Calculated properties

NaNiTe2 (C2/c) | DFT-PBEsol | average distance from the Te site to its 2 nearest neighbors 2.499 angstrom